DFT results

Ti2ZrHfO8 in Pm, [001] axis strained uniaxially by +1%
functional: PET-OMAD-S (machine-learned potential)
average volume per atom: 18 Å3/atom

SnCN2 in Ima2
functional: PET-OMAD-S (machine-learned potential)
average volume per atom: 11 Å3/atom